DFT results

Zr$_{4}$SnC$_{2}$Sb in P$\bar{6}$m2, No. 187
functional: DFT (LDA)
density of states within about 0.2 eV of the Fermi level: 0.505 states/eV per atom